Simulation summary

DFT-LDA predicts that a 2D slab of WMo2Se4Te2 in #8 (N = 2 layers) has a hole conductivity effective mass (directional harmonic mean) of 1.508 m0.

r2SCAN+rVV10 predicts that FeSbSe(001) in #14 (11.3 Å thin film) (remark: doubtful) has an E_vac − EF of 4.66 eV.

HSE12 predicts that VSnS4(001) in #14 (9.3 Å thin film) has a calculated energy gap of 0.00 eV.

r²SCAN predicts that neutral Se on the Al site (site 1 of 2) in ZnAl2SeTe3 in #1 (35 atoms per supercell, pure elements as reference) has a formation energy of 3.33 eV.

SevenNet-l3i5+D3(BJ) (machine-learned potential) gives a neutral Al vacancy (site 2 of 3) in InAl5P6 in #21 (24 atoms per supercell, pure elements as reference) (remark: doubtful: the cell, or its vacuum, may be too small for this result) a formation energy of 3.72 eV.

HSE gives FeNi2(001) in #63 (7.0 Å thin film) (remark: doubtful: the cells may be in different spin or electronic states, so their differences needn't come from the stated change) an E_vac − EF of 4.27 eV.

GGA-PBEsol predicts that a neutral N vacancy (next to 4 Al) in GaAl3N2As2 in #6 (32 atoms/cell) has a DOS within ~0.4 eV of EF of 0.120 states/eV per atom.

HSE gives wolframite-type ScNbO4(110) in #13 (7.3 Å thin film) a specific surface energy of 1.34 J m-2.

GGA-PBEsol predicts that a (10-10)-oriented film of Sr6Pt2Pd (≈13-Å-thick layer with the outermost Pt substituted by Au, indices in the ordered crystal's lattice basis) has an average nearest-neighbor distance ⟨dNN⟩ of 2.959 Å, a thickness between the outermost atoms of 10.88 Å and a minimum distance d_min from a substitution site to any atom in the rest of the slab of 3.053 Å.

DFT-LDA gives TiVGe(001) in #129 (14.0 Å thin film) a calculated energy gap of 0.00 eV.

GGA-PBEsol predicts that Rb9BaCu2Sb4 in #1 (pair in the middle configuration) (remark: doubtful: the moment doesn't fit the electron count, so bands are partly filled on this k-mesh) has a M_tot per cell of 1.027 μ_B and a highest spin moment of any atom of 0.129 μ_B.

GW (G0W0 from r2SCAN) predicts that a 2D slab of WMoS3Se in #8 (1-layer slab) has a calculated energy gap of 2.57 eV.

TASK predicts that TlKS in #62 has a conduction-band effective mass of 0.64 m0.

WC predicts that SnGeSeTe(11-20) in #160 (6.3 Å thin film) (remark: doubtful: it includes the strain energy of another functional's geometry) has a specific surface energy of 0.42 J m-2.

r²SCAN gives MgSc3Pd2 in #123 an E_f of -0.63 eV per atom.

DD-PBE0 gives neutral Te on the S site (site 5 of 7) in Mo4S7Te in #8 (24 atoms/cell) a calculated largest spacing between adjacent energy levels near the Fermi level of 1.088 eV and a calculated energy separation between the highest filled and lowest empty states of 1.088 eV.

HSE predicts that HfO2(010) in #12 (11.8 Å thin film) has a calculated energy gap of 5.45 eV. When HfO2 (phase not stated) is measured, the band gap is 6.0 eV (gate dielectric).

r²SCAN gives Zr8SnSi3Ge4 in Cm a density ρ of 6.725 g/cm3, an average nearest-neighbor distance ⟨dNN⟩ of 2.670 Å, a cell length a of 10.84 Å, a lattice parameter b of 7.825 Å, a c-axis length of 8.937 Å and a lattice parameter β (conventional cell) of 127.1 deg.

GGA-PBEsol gives ZrAuGa(110) in #62 (6.9 Å thin film) a calculated energy gap of 0.00 eV.

r²SCAN gives LaTa2Fe3 in P4/mmm an atomic volume of 16.0 Å³ per atom.

HSE predicts that Sr2NbN3(001) in #15 (6.2 Å thin film) has a valence band maximum below the vacuum level of 4.33 eV.

r²SCAN gives a neutral Te vacancy in UOTe in #129 (24 atoms/cell) (remark: doubtful: the cells may be in different spin or electronic states, so their differences needn't come from the stated change) a DOS within ~0.4 eV of EF of 0.590 states/eV per atom.

vdW-DF3-opt2 gives Ba3BiO in #221 (remark: doubtful) a DOS within ~0.4 eV of EF of 0.633 states/eV per atom.

r2SCAN+D3(BJ) predicts that In3GaTeSe3 in Pm has an average interlayer distance d of 8.486 Å.

r2SCAN+rVV10 gives Tl4ZrSe4 in #12 a cell length a of 14.22 Å, a lattice parameter b of 4.016 Å, a c-axis length of 10.70 Å, a density ρ of 7.893 g/cm3, an average nearest-neighbor distance ⟨dNN⟩ of 2.827 Å and a lattice parameter β (conventional cell) of 122.5 deg.

r²SCAN gives Zn at the Si position in RuPdGeSi in #31 (1-in-8 replacement) a substitutional energy of 1.36 eV.

GGA-PBEsol predicts that Fe5Pt4Pd(110) in #123 (3.8 Å thin film) has a net magnetization of 1.79 Bohr magnetons per atom.

r²SCAN gives Ga at the Sn position in SrMgAlSn2 in #119 (1-in-10 replacement) a substitutional energy of -0.02 eV.

GGA-PBEsol gives a (11-20) film of PdNi (about 8 Å thick) a cell length a of 4.579 Å, a lattice parameter b of 8.407 Å, an average nearest-neighbor distance ⟨dNN⟩ of 2.423 Å and a thickness between the outermost atoms of 6.757 Å.

HISS+SOC gives the (10-10) surface of ScPtNiGa in P63mc (3.6 Å film) an E_vac − EF of 3.78 eV.

rVV10 gives a neutral W vacancy in Nb2WCo9 in #123 (48 atoms per supercell, pure elements as reference) (remark: doubtful: it includes the strain energy of another functional's geometry) a formation energy of 2.56 eV.

HSE gives Mg4IrNiIn2 in P-6m2 a DOS within ~0.4 eV of EF of 0.411 states/eV per atom.